At the r2SCAN level, Y3InN (Pm-3m) shows an atomic volume of 22.2 Å^3/atom.

According to r²SCAN+rVV10, a Fm-3m Pt (111)/Im-3m V (111) junction, lattice match 2 has a work of separation (WoS) of 6.05 J/m², a smallest cross-interface atomic separation of 2.43 angstrom and a CPD of 1.91 eV.